Crystal; Symmetry; System; Method; Remark; γ_surf [J/m2]
SnAgPd2(110); #225; 6.8 Å thin film; HSE12; doubtful: it includes the strain energy of another functional's geometry; 1.04
Ru4Ni; Immm; (001) surface, 13.1 Å film; HSE06 hybrid DFT; doubtful: it includes the strain energy of another functional's geometry; 2.81
HfSc2Ge2(100); #127; 14.2 Å thin film; r2SCAN meta-GGA; -; 1.94
Ag5Pt(10-10); #189; 4.3 Å thin film; DFT-LDA; doubtful: it includes the strain energy of another functional's geometry; 1.53
InAgBaP2(100); #12; 12.9 Å thin film; HSE12; doubtful: it includes the strain energy of another functional's geometry; 0.30
ZrHf3C4(110); #123; 11.6 Å thin film; HSE06 hybrid DFT; doubtful: it includes the strain energy of another functional's geometry; 1.83
TiMoSi; Pnma; (001) surface, 8.0 Å film; r²SCAN+D3(BJ)-ATM; doubtful: it includes the strain energy of another functional's geometry; 2.78
CoVSi(11-20); #166; 5.6 Å thin film; r2SCAN meta-GGA; -; 2.02